We ran rev-vdW-DF2 on the CH3CH2I* → CH3CHI* + H* step on the (0001) facet of Ru precovered with 1.3 COD per nm² (1.59 nm² cell, cod: 1,5-cyclooctadiene) (remark: a lower path, on which other bonds change too, may exist; a reactant or product has no intact minimum; further bonds break past the saddle) and found that its r(C···H) of the scissile bond in the transition structure is 1.43 Å, its ν_imag of the transition state (magnitude, slab frozen) is 882 cm^-1, its transition-state net Bader charge of the adsorbate is -0.13 e and its ZPE difference between transition state and initial state is -0.15 eV. When the reaction Al(N(CH3)2)(acac)* → Al(N(CH3)2)* + acac* on Al/Cu-terminated η2-CuAl(001) (axes b < c < a) (acac: acetylacetonate) is calculated with harmonic transition-state theory on RPBE//rev-vdW-DF2, the log10(k1/s⁻¹), forward step, T = 200 °C is -1.3, the log10(k1/s⁻¹), forward step, T = 300 °C is 1.5, the log10(k1/s⁻¹), forward step, T = 400 °C is 3.5 and the base-10 logarithm of the per-site reverse rate constant in s⁻¹ at 300 °C and unit coverages is 1.2.